DFT results

formula, space group, system, functional, remark, result
ordered HgGa₀.₅Al₀.₅, C2/m, -, r2SCAN meta-GGA, -, mean distance from the Hg site to its 12 nearest neighbours 3.128 Å
ordered Ba₀.₅Sr₀.₅AuSi₂P₃, Pm, -, optB88-vdW, -, hole mass (harmonic mean over directions) 0.420 m_e
ordered K₀.₄Na₀.₆H, C2/m, -, PBEsol+D3, doubtful: it includes the strain energy of another functional's geometry, formation energy -0.22 eV per atom
Ti3Mn2Fe, P4/mmm, -, optB88-vdW+SOC, -, "density of states within about 0.2 eV of the Fermi level 0.868 states/eV per atom; largest spin moment on one atom 0.572 μB; largest orbital moment on one atom, in size 0.014 μB"
Nb₂WTa₂, I4mm, -, PET-OMat-S (machine-learned potential), -, lowest optical phonon at the zone centre (negative if imaginary) 63.55 cm⁻¹
ZnGeO₃ (zinc metagermanate), P-1, fixed ZnTiO₃ cell, BEEF-vdW, -, calculated band gap 1.90 eV
NbNiGe, P4/nmm, -, r2SCAN meta-GGA, -, density of states within about 0.4 eV of the Fermi level 0.707 states/eV per atom; highest zone-centre vibration of the computed cell 304.4 cm⁻¹
Ni3C, R-3c, +1% biaxial strain in the (10-10) plane, DFT (PBEsol), -, lowest optical phonon at the zone centre (negative if imaginary) 133.5 cm⁻¹
CdCs₂O₂, I4/mmm, -, PBEsol+D3(BJ), -, calculated band gap 1.74 eV
Sr2CoO3, Immm, -, DFT (PBEsol), -, density of states within about 0.2 eV of the Fermi level 0.664 states/eV per atom; spin polarisation near the Fermi level -79.21 %; shear modulus (Hill average) 62.15 GPa; Young's modulus (Hill average) 156.6 GPa; largest spin moment on one atom 1.219 μB; Poisson's ratio (Hill average) 0.260
TaSc₃O₇, C222₁, -, HSE06 hybrid DFT, doubtful, hole mass (harmonic mean over directions) 1.848 m_e
ZnPdPtZr, I-4m2, -, HSE06 hybrid DFT, doubtful: it includes the strain energy of another functional's geometry, formation energy -0.94 eV per atom